Task: estimate the PBEsol result for Sr2OTe (P4/nmm).
Answer: softest optical mode frequency at q = 0 (negative if unstable) 47.72 cm^-1, orientationally averaged electronic relative permittivity ε_r,∞ 5.404, orientationally averaged refractive index in the long-wavelength limit 2.325 and birefringence (n_e − n_o) -0.109

Q: What does r2SCAN give for ordered GaP0.8Sb0.2 (Cm)?
A: The softest optical mode frequency at q = 0 (negative if unstable) is 63.11 cm^-1.

Task: estimate the r2SCAN result for L21 FeCo2Ge.
Answer: softest optical mode frequency at q = 0 (negative if unstable) 214.9 cm^-1

Q: What does HSE12 give for lanthanum yttrium gallium silicide (LaYGaSi) (F-43m)?
A: The softest optical mode frequency at q = 0 (negative if unstable) is 130.2 cm^-1.

Q: What does r2SCAN+D3(BJ)-ATM give for Ba2Ag2SeTeF2 (P4mm)?
A: The softest optical mode frequency at q = 0 (negative if unstable) is 42.39 cm^-1, the orientationally averaged electronic relative permittivity ε_r,∞ is 5.404 and the orientationally averaged refractive index in the long-wavelength limit is 2.325.

Q: What does MACE-MPA-0 (machine-learned potential) give for ordered YSb0.2P0.8 (Immm)?
A: The softest optical mode frequency at q = 0 (negative if unstable) is 71.22 cm^-1.

Task: estimate the PET-MAD-S 1.6 (machine-learned potential) result for SrAg2Au2 (I4/mmm).
Answer: softest optical mode frequency at q = 0 (negative if unstable) 65.97 cm^-1

Q: What does PET-OMat-S (machine-learned potential) give for beta-Sn (I41/amd) (-3.6% uniaxial strain along [100])?
A: The softest optical mode frequency at q = 0 (negative if unstable) is 54.92 cm^-1.